First-principles data

When La₄CuP₄O in Cm, No. 8 is calculated with r2SCAN+rVV10, the heat of formation is -1.83 eV atom⁻¹.